{"compound": "a-InGaZnO4 surface, OH coverage 6.9 nm⁻²", "system": "reaction O-ZrCl3* + H2O → O-ZrCl2(OH)* + HCl (co-reactant's ligand exchange; following O-H* + ZrCl4 → O-ZrCl3* + HCl; the grafted Zr is bonded to one O and one OH of the surface), in-plane supercell area 1.16 nm²", "method": "r2SCAN+rVV10", "remark": "one patch of a glass that a learned potential made; other bonds change too; the reference surface relaxed to a lower form", "Bader charge of reacting Zr (TS) [e]": 2.57, "Bader charge of reacting Cl (TS) [e]": -0.45, "Bader charge of reacting O (TS) [e]": -1.24, "Bader charge of reacting H (TS) [e]": 0.41}